| Crystal | System | Theory | Remark | Result |
|---|---|---|---|---|
| an O vacancy near the interface of HfO2/SiO2 on Si(001) (model 2) | 0.5 Å into the amorphous SiO2 from interface 1, the upper (001) face of Si against SiO2, total charge 0, reaction: Si-Si + H2O → Si-OH + H-Si | HISS | one path at one site in one model; the bonds that change differ from those named; not checked against measurements | energy of the initial state relative to the neutral site alone and H2O in the gas -0.27 eV; energy of the transition state relative to the neutral site alone and H2O in the gas 2.46 eV; energy of the final state relative to the neutral site alone and H2O in the gas -0.21 eV |
| regular Si-N bond near the nitrided SiO$_2$/4H-SiC interface on the polar faces | 1.2 Å into the 4H-SiC from interface 2, the C face, (000-1), of 4H-SiC against nitrided SiO2, total charge 0, reaction: among the atoms of Si-N + H2O, a step that breaks O-H and forms N-H and Si-O | RPBE | one path at one site in one model; not checked against measurements | energy of the initial state relative to the neutral site alone and H2O in the gas 1.75 eV; energy of the final state relative to the neutral site alone and H2O in the gas 1.93 eV |